Simulation summary

NbVRu (Cm)
functional: AM05
remark: doubtful: it includes the strain energy of another functional's geometry
ΔE_mix vs. I4/mmm V2Ru and I4/mmm Nb2Ru: 43.79 meV per atom

magnesium sulphide (MgS) (P4_2/mnm), +2% biaxial strain in (110), no Poisson relaxation
functional: DFT (r2SCAN)
average distance from each atom to its closest neighbor: 2.466 Å
d_min(S–first shell): 2.460 Å
longest S bond length in the first coordination shell: 2.495 Å

ZnRh2Pt (I4/mmm)
functional: DFT (PBEsol)
remark: doubtful: the average over energy may be far from the value at the Fermi level itself, and can even change the other way
DOS within ~0.2 eV of EF: 1.050 states/eV per atom

Ca2ZnNi2 (Immm), (100) in-plane biaxial strain of -0.8%
functional: hybrid DFT (HSE06)
lowest optical-branch frequency at the BZ center (negative for an imaginary mode): 102.0 cm^-1